Computed values

At the LC-ωPBE-D3(BJ)/SMD//B3LYP-D4 level, Si–Si bond oxidation by H2O2 in the presence of HF in water (SiH(OH)2-SiH3 cluster model of Si) (3 further explicit waters, etchant at 1 mol/L, its parts already together, multistep oxidation) (remark: this method missed its lab check) shows a ΔG_RC relative to isolated reactants (T = 25 °C) of 16.3 kJ/mol, a Gibbs free energy of the intermediate (adduct) relative to the separated reactants at 25 °C of 65.3 kJ/mol, a ΔG(isolated reactants → TS2) at 25 °C (Si-O formation, Si-Si and O-O cleavage and 2 H transfers in TS2) of 107.9 kJ/mol and a Gibbs energy ΔG of the post-reactive complex relative to the reactants at infinite separation (25 °C) of -529.7 kJ/mol.
According to HSE06 on r2SCAN geometries, a Zn atom (bonded to 4 O; 3.53 Å from the defect) at interstitial H (charge -1; as H on metal; nearest metals Zn at 1.6 Å, Zn at 1.7 Å, Zn at 2.4 Å, Zn at 2.4 Å and Zn at 3.0 Å) in non-crystalline Ga-Zn oxide of metal composition Ga:Zn = 1:5 (remark: such values missed their lab check; a learned potential made the glass; usually not the lowest form at this charge) has a ⁶⁷Zn quadrupolar coupling constant C_Q of 12.9 MHz.
At the RPBE//rev-vdW-DF2 level, HCOOH* → HCO* + OH* on C2H5/Ru(10-15) (C2H5 precoverage = 5.9 nm⁻²) (1.35 nm² cell) (remark: not checked against measurements; the layer rearranges into a higher form than its reference, and a lower one may exist; the layer rearranges into a lower form than its reference; the layer has a lower arrangement that the search missed; the search may have missed a lower arrangement of the layer) shows an energy of reaction with all species adsorbed separately of -0.45 eV.
According to LAK ΔSCF on r2SCAN geometries, an O atom (of a hydroxyl; neighbours Ga at 1.83 Å (which has 4 O), In at 2.16 Å (6 O), In at 2.26 Å (7 O); H at 1.110 Å; 1.11 Å from the defect) at interstitial H (charge +1; as a hydroxyl; nearest metals Ga at 2.4 Å, Ga at 2.5 Å, In at 2.6 Å, In at 2.6 Å and In at 2.7 Å) in amorphous In-Ga oxide (In:Ga = 1:1) (remark: a learned potential made the glass; without the cell's charged background, about 0.2 eV higher per unit of positive charge) has an O 1s core-level binding energy shift relative to the O average in the defect-free film of 0.84 eV.
According to rev-vdW-DF2, an ordered monolayer of the amine C12H27N (R-NH2 → RNH2*, R = dodecyl) on bare Ti(0001) (4.49 molecules per nm², 1 per cell) (remark: not checked against measurements; r2SCAN+rVV10's magnetism here may be an artefact) has a work function of the bare surface of 4.58 eV.
At the r2SCAN+rVV10 level, a surface O atom (bonded to O and 2 In; 1.2 Å below the adsorbate-free surface's top heavy atom) beside reacted F2 (split into 2 × F (on In)) on bare bixbyite In2O3(111) (coverage 0.56 per nm²) (remark: other products may be lower) shows an O–O bond length of 1.51 Å, a smallest bond length d(O–In) of 2.19 Å and a maximum bond distance r_max(O–In) of 2.20 Å.
According to HSE06-D3(BJ)//r2SCAN+rVV10 with a CCSD(T) cluster correction, the etch step (*C)3CF + F(g) → (*C)2CF2 + *C• (F• breaking the C-C back bond) on F-saturated diamond(111) surface with each top C bearing one F (0.88 nm² cell) (remark: not checked against measurements) has an adsorption energy before reaction (negative if bound) of -0.01 eV.
According to r2SCAN-D4 on a saddle from the learned potential OrbMol-v2, the gas-phase ligand exchange Nb((CH3)3CN)(N(CH3)2)3 + SiH(CH3)3 → NbH((CH3)3CN)(N(CH3)2)2 + Si(CH3)3(N(CH3)2) (remark: not checked against measurements; DFT didn't confirm this saddle) has an E_el(TS) − ΣE_el(isolated reactants) for the singlet path of 36.9 kJ/mol.
At the r2SCAN level, heavily aluminum-doped 4H-SiC (P6_3mc) with 0.781% carbon-site substitution (3.8×10²⁰ cm⁻³) (periodic array of neutral dopants, site beside 4 Si (quasi-cubic), at the undoped r2SCAN lattice, site symmetry 3m, no spin-orbit coupling) (remark: not checked against measurements; another form is close in energy, and other methods may prefer it) shows a ratio of doped to undoped valence-band velocity, folding-corrected, at the level for one hole per dopant of 0.98, an unfolded VB spectral weight retention at the one-hole-per-dopant level of 84 %, a share of the band on Al in the valence band at the level that one hole per dopant would reach of 0.1 % and a fraction of undoped valence-band states on the atom that the dopant replaces, at E_F for one hole per dopant of 0.6 %.
At the HSE06 level, an As dangling bond, one As, one Ga and one In backbond, near the Al2O3/In0.5Ga0.5As(001) interface with As-terminated In0.5Ga0.5As (1.3 Å into the In0.5Ga0.5As from interface 1, the upper As-terminated (001) face of In0.5Ga0.5As against Al2O3, total charge -1, reaction: As-H → bare As + H in a nearby bond) (remark: one path at one site in one model; the bonds that change differ from those named; an end point may not be fully relaxed; may include a change elsewhere in the stack; the path dips below its end; not checked against measurements) shows an energy of the final state relative to the neutral passivated site alone and an electron at the conduction edge of In0.5Ga0.5As of 0.80 eV.
At the binary-encounter-Bethe (BEB) theory on G0W0 levels//ωB97X-D3(BJ) level, gaseous RhCl(CO)2 (name: dicarbonylchlororhodium) (remark: not checked against measurements) shows an electron-impact TICS at 10 eV of 0.0756 Å², an electron-impact TICS at 12 eV of 0.809 Å², an electron-impact TICS at 15 eV of 2.54 Å², an electron-impact TICS at 20 eV of 5.40 Å², an electron-impact TICS at 30 eV of 9.97 Å² and an electron-impact TICS at 50 eV of 13.9 Å².
According to harmonic transition-state theory on r2SCAN+rVV10//rev-vdW-DF2, the reaction HCOOH* → HCOO* + H* on Ir(111) precovered with 1.9 (Cp) per nm² (1.61 nm² cell) (remark: the same calculation in rev-vdW-DF2 missed its lab check on clean surfaces' barriers; the layer has a lower arrangement that the search missed; any barrier to entering the layer is left out) has a log10 γ (reaction probability per gas-phase collision with the surface, no blocking by the layer, 300 °C) of 0.0.